First-principles data

We ran transition-state theory on rev-vdW-DF2//r2SCAN+rVV10 on the reaction [C2H3O2]* + Hf(NO3)4 → NO3* + [C2H3O2]Hf(NO3)3 at a full inhibitor layer of acetic acid (bound by AcOH + NH2* → C2H3O2* + NH3; 4.3 per nm²), less one molecule per cell, on amorphous Si3N4 with surface densities of 4.3 NH2 and 4.3 NH per nm² (in-plane cell area 1.16 nm², pressure of the gas 10 Pa) (remark: not checked against measurements; from a constrained structure, not a true saddle; its edge-sharing tetrahedra may be unusually reactive; one patch of a glass that a learned potential made; the slab has a lower form; with estimated vibrations) and found that its log10 of the net rate per site in s⁻¹, ignoring competing reactions (150 °C) is -15.4, its log10 of the net rate per site in s⁻¹, ignoring competing reactions (250 °C) is -13.1 and its log10 of the net rate per site in s⁻¹, ignoring competing reactions (350 °C) is -11.5.

We ran r2SCAN+rVV10 on rev-vdW-DF2 geometries on an ordered monolayer of the phosphonic acid C12H27O3P (R-PO(OH)2 → RPO3H* + ½ H2, R = dodecyl) on clean gold (111) surface (molecules packed at 4.58 per nm², 1 to a cell) (remark: not checked against measurements; without the herringbone reconstruction) and found that its reaction energy per molecule (from the uncoated surface and the gas, negative if favourable) is -1.56 eV and its work function of the uncoated surface is 5.25 eV.

We ran RPBE//rev-vdW-DF2 on the reaction Ta(NH2)I* → Ta(NH)I* + H* on N-terminated ε-TaN(10-11) and found that its activation barrier from the adsorbed reactant is 0.98 eV.

When H at a vacancy trap on the Ti sublattice of N1 Ti2 [P4_2/mnm] is calculated with r2SCAN+rVV10 on rescaled r2SCAN geometries (remark: not checked against measurements), the log10 of the vacancies per host atom needed to trap half of the H (100 °C) is -5.9, the log10 of the vacancies per host atom needed to trap half of the H (400 °C) is -3.6 and the log10 of the vacancies per host atom needed to trap half of the H (800 °C) is -2.5.